Calculated properties

isolated neutral Ru–Au diatomic system, collision treated classically, repulsive wall only, lowest state found, as a function of relative translational energy by scalar-relativistic Hartree-Fock (remark: not checked against measurements) => momentum-transfer cross section at 100 eV 5.32 Å², momentum-transfer cross section at 300 eV 3.45 Å², momentum-transfer cross section at 1000 eV 2.04 Å², momentum-transfer cross section at 3000 eV 1.16 Å²
isolated neutral V–Rb diatomic system, collision treated classically, repulsive wall only, lowest state found, as a function of relative translational energy by scalar-relativistic PBE0 (remark: not checked against measurements) => momentum-transfer cross section at 100 eV 4.09 Å², momentum-transfer cross section at 300 eV 2.48 Å², momentum-transfer cross section at 1000 eV 1.29 Å², momentum-transfer cross section at 3000 eV 0.627 Å²
isolated neutral Ru–Xe diatomic system, collision treated classically, repulsive wall only, lowest state found, as a function of relative translational energy by scalar-relativistic MP2 (remark: not checked against measurements; less sure, as one determinant describes the pair poorly) => momentum-transfer cross section at 1000 eV 1.98 Å², momentum-transfer cross section at 3000 eV 1.07 Å²
an isolated pair of neutral B and Mo atoms, lowest electronic state found, classical scattering by the repulsive part of the potential, by centre-of-mass energy by scalar-relativistic PBE0 (remark: not checked against measurements) => momentum-transfer cross section at 100 eV 2.34 Å², momentum-transfer cross section at 300 eV 1.34 Å², momentum-transfer cross section at 1000 eV 0.609 Å², momentum-transfer cross section at 3000 eV 0.260 Å²
an isolated pair of neutral Cl and Cd atoms, lowest electronic state found, classical scattering by the repulsive part of the potential, by centre-of-mass energy by scalar-relativistic LDA (remark: not checked against measurements) => momentum-transfer cross section at 100 eV 3.97 Å², momentum-transfer cross section at 300 eV 2.42 Å², momentum-transfer cross section at 1000 eV 1.30 Å²
isolated neutral Re–Pt diatomic system, collision treated classically, repulsive wall only, lowest state found, as a function of relative translational energy by scalar-relativistic CCSD(T) (remark: not checked against measurements) => momentum-transfer cross section at 100 eV 5.33 Å², momentum-transfer cross section at 300 eV 3.65 Å²
isolated neutral Y–Ta diatomic system, collision treated classically, repulsive wall only, lowest state found, as a function of relative translational energy by scalar-relativistic LDA (remark: not checked against measurements) => momentum-transfer cross section at 100 eV 4.88 Å², momentum-transfer cross section at 300 eV 3.20 Å², momentum-transfer cross section at 1000 eV 1.84 Å², momentum-transfer cross section at 3000 eV 1.02 Å²
an isolated pair of neutral Cr and Rb atoms, lowest electronic state found, classical scattering by the repulsive part of the potential, by centre-of-mass energy by scalar-relativistic CCSD(T) (remark: not checked against measurements; less sure, as one determinant describes the pair poorly) => momentum-transfer cross section at 100 eV 4.05 Å², momentum-transfer cross section at 300 eV 2.46 Å², momentum-transfer cross section at 1000 eV 1.30 Å², momentum-transfer cross section at 3000 eV 0.639 Å²
an isolated pair of neutral Ge and Os atoms, lowest electronic state found, classical scattering by the repulsive part of the potential, by centre-of-mass energy by scalar-relativistic Hartree-Fock (remark: not checked against measurements) => momentum-transfer cross section at 100 eV 4.70 Å², momentum-transfer cross section at 300 eV 3.00 Å², momentum-transfer cross section at 1000 eV 1.69 Å², momentum-transfer cross section at 3000 eV 0.952 Å²
isolated neutral S–Co diatomic system, collision treated classically, repulsive wall only, lowest state found, as a function of relative translational energy by scalar-relativistic r2SCAN (remark: not checked against measurements) => momentum-transfer cross section at 100 eV 2.84 Å², momentum-transfer cross section at 300 eV 1.75 Å², momentum-transfer cross section at 1000 eV 0.909 Å², momentum-transfer cross section at 3000 eV 0.426 Å²
isolated neutral O–Ge diatomic system, collision treated classically, repulsive wall only, lowest state found, as a function of relative translational energy by scalar-relativistic ωB97M-V (remark: not checked against measurements) => momentum-transfer cross section at 100 eV 2.41 Å², momentum-transfer cross section at 300 eV 1.40 Å², momentum-transfer cross section at 1000 eV 0.658 Å², momentum-transfer cross section at 3000 eV 0.296 Å²
isolated neutral Hf–W diatomic system, collision treated classically, repulsive wall only, lowest state found, as a function of relative translational energy by scalar-relativistic LDA (remark: not checked against measurements) => momentum-transfer cross section at 100 eV 4.86 Å², momentum-transfer cross section at 300 eV 3.37 Å², momentum-transfer cross section at 1000 eV 2.08 Å², momentum-transfer cross section at 3000 eV 1.24 Å²
isolated neutral Ca–Tc diatomic system, collision treated classically, repulsive wall only, lowest state found, as a function of relative translational energy by scalar-relativistic r2SCAN (remark: not checked against measurements) => momentum-transfer cross section at 100 eV 3.84 Å², momentum-transfer cross section at 300 eV 2.41 Å², momentum-transfer cross section at 1000 eV 1.31 Å², momentum-transfer cross section at 3000 eV 0.646 Å²
an isolated pair of neutral Sb and Bi atoms, lowest electronic state found, classical scattering by the repulsive part of the potential, by centre-of-mass energy by scalar-relativistic Hartree-Fock (remark: not checked against measurements) => momentum-transfer cross section at 100 eV 6.20 Å², momentum-transfer cross section at 300 eV 4.06 Å², momentum-transfer cross section at 1000 eV 2.37 Å², momentum-transfer cross section at 3000 eV 1.32 Å²
isolated neutral Mn–Kr diatomic system, collision treated classically, repulsive wall only, lowest state found, as a function of relative translational energy by scalar-relativistic PBE0 (remark: not checked against measurements) => momentum-transfer cross section at 100 eV 3.96 Å², momentum-transfer cross section at 300 eV 2.42 Å², momentum-transfer cross section at 1000 eV 1.28 Å², momentum-transfer cross section at 3000 eV 0.637 Å²
isolated neutral Se–Cd diatomic system, collision treated classically, repulsive wall only, lowest state found, as a function of relative translational energy by scalar-relativistic LDA (remark: not checked against measurements) => momentum-transfer cross section at 100 eV 4.52 Å², momentum-transfer cross section at 300 eV 2.94 Å², momentum-transfer cross section at 1000 eV 1.66 Å², momentum-transfer cross section at 3000 eV 0.867 Å²